First-principles data

According to B3LYP, HgAgKS2 [C2/m] (+3% biaxial strain in the (010) plane) has a calculated E_g (direct) of 1.507 eV.
According to TM, Pb3P2O8 [C2/m] (remark: doubtful: it includes the strain energy of another functional's geometry) has a ΔH_f of -1.99 eV atom⁻¹. Experimentally, Pb3P2O8 (C2/c) has a formation enthalpy of -2594 kJ/mol (298.15 K).
At the SevenNet-l3i5 (machine-learned potential) level, Cu3Au4 [Immm] shows an average volume per atom of 15.5 Å³/atom.
According to r2SCAN+rVV10, Nb2FeCa3O9 [P-3m1] has a DOS near E_F (about ±0.4 eV) of 0.147 states/eV per atom, a degree of spin polarisation around E_F of -92.53 % and a maximum local spin moment of 3.783 Bohr magnetons.